r²SCAN gives Nb₆Fe₁₆Al₄Si₃ (I4/mmm, #139) a volume of 13.3 A^3/atom.
HSE06 predicts that KCuHfSe₃ (Cmcm, #63) has a total magnetic moment per atom of 0.00 μ_B/atom.
r2SCAN+U predicts that ZrMoI2Cl5 (Pc) has a formation energy per atom of -1.47 eV/atom.
r2SCAN+rVV10 gives Cs₂Li₂ZrSe₄ (C222, #21) a formation energy per atom of -1.54 eV/atom.
LDA predicts that CaCo2B2 (I4/mmm) has a spin-fluctuation repulsion μs of 0.03.
r2SCAN+rVV10 gives KCaAs (P-6m2) a volumetric mass density of 2.39 g cm⁻³ and an energy of cohesion of 2.83 eV/atom.
r²SCAN predicts that Cs2Cr7O16 (P-42m) has a largest atomic magnetic moment of 2.21 μ_B, a magnetization of 0.00 T and an energy of the lowest non-ferromagnetic order relative to the ferromagnetic state of -28.2 meV per magnetic atom.
r2SCAN fit to orders predicts that NaFeS₂ (I-42d, #122) (transition: Néel) has a θCW (fit to energies of magnetic configurations) of -2487 K, a spin-wave bandwidth (total-energy mapping method) of 194 meV and a spin-wave velocity (total-energy mapping) of 70.0 km s⁻¹.
r²SCAN gives LiScGe₂O₆ (C2/c, #15) a formation energy per atom of -2.43 eV/atom.
r2SCAN+U+rVV10 gives RbVWCl₆ (Cm, #8) a volumetric mass density of 3.47 g cm⁻³ and an energy above the lowest-energy combination of other phases of 33 meV per atom.
GGA-PBE predicts that Ti3FeBe3Si2 (P-62m) has a volumetric mass density of 4.18 g cm⁻³, an energy above the lowest-energy combination of other phases of 103 meV per atom, an energy of cohesion of 5.01 eV/atom and a density of states at the Fermi level of 0.52 per eV per atom.
LDA against the same mixture gives Ni₆Be₃Si₂ (R-3m, #166) (compare: mixture) a LDA energy relative to the mixture of competing phases of 29 meV per atom.